Compound; System; Functional; Remark; Result
clean Ti(0001); Cl atom (bonded to 3 Ti of the surface) of the adsorbed product of the step MoCl5 → MoCl4* + Cl*, surface coverage 0.84 nm⁻²; PBEsol ΔSCF on r²SCAN+rVV10 geometries; "its lab check passed, but had no case like this; the product may have lower forms"; core-level Cl 2p3/2 binding energy (from the Fermi level, calibrated to one measured line) 199.65 eV
amorphous In-Zn-O with In:Zn = 1:1; "O atom (bonded to 2 In and 2 Zn; 2.96 Å from the defect) at an O vacancy holding one H (charge +1; as H on metal; the missing O was bonded to 2 In and 2 Zn; nearest metals Zn at 1.9 Å, In at 2.1 Å, In at 2.2 Å, Zn at 2.3 Å and Zn at 3.0 Å)"; DFT-r2SCAN; "such values missed their lab check; a learned potential made the glass; the sign means little, as η is near 1"; "quadrupole coupling C_Q of ¹⁷O 3.38 MHz; field-gradient asymmetry η 0.95"